Simulation summary

Within r2SCAN with semicore states, an O atom (bonded to 2 Ga at 1.83 Å) in a-InGaO (In:Ga = 1:2) (defect-free, melt-quenched sample 7) (remark: such values missed their lab check; a learned potential made the glass) is found to have an electric quadrupole coupling constant C_Q of the O-17 nucleus of 4.79 MHz. Within r2SCAN+rVV10//rev-vdW-DF2, the reaction H2* → 2 H* on Si-terminated IrSi(011) (axes b < a < c) precovered with 12.7 H per nm² (1.57 nm² cell) (remark: the same calculation in rev-vdW-DF2 missed its lab check on clean surfaces' barriers; DFT didn't follow the whole path) is found to have an activation energy from the adsorbed reactant of 0.10 eV, an E_a of the reverse step, with the products adsorbed apart as the reference of 0.75 eV and a transition-state energy relative to the gas-phase reactant of 0.03 eV. An O atom (bonded to 3 Ga at 1.87 to 2.00 Å) in a-InGaO (In:Ga = 1:5) (defect-free, melt-quenched sample 7) was studied in LAK on r2SCAN geometries (remark: such values missed their lab check; a learned potential made the glass), where its electric quadrupole coupling constant C_Q of the O-17 nucleus equals 3.12 MHz. Within r2SCAN-D4/SMD//B3LYP-D4, the reaction of H3PO4 with Cd(OH)(H2O)2–SeH (model compound for CdSe) that cleaves the Cd–Se linkage in aqueous solution (3 additional explicit water molecules, 1 M etchant, alternative to the lowest pathway found, incoming group binds to the metal first) (remark: this method missed its lab check; the metal has fewer neighbors than in many solids, so may react far more easily than its film; the metal may hold too few waters; ωB97M-V's barriers on metals are below measured ones) is found to have an activation free energy at 25 °C (largest rise from the reactants or any earlier minimum) of 51.2 kJ mol⁻¹.